Calculated properties

1. H-passivated Si₀.₅Ge₀.₅(100)-2×1 (one H on every dimer atom) after an uptake of 1.6 HCl/nm², recoil ejection of H from the surface, kick along the outward normal to the H atom, which has 1 H-Ge bond to the surface and lies 0.49 Å below the highest atom, 1.22 nm² cell at 0 K: r2SCAN molecular dynamics (remark: not checked against measurements; from the kinematics of one elastic head-on hit from behind, so not a sputtering threshold) min. He ion impact energy for threshold recoil 5.03 eV, min. Ne ion impact energy for threshold recoil 17.8 eV, min. Ar ion impact energy for threshold recoil 33.7 eV, min. Kr ion impact energy for threshold recoil 68.8 eV, min. Xe ion impact energy for threshold recoil 107 eV, critical electron-beam energy for recoil ejection 1.48 keV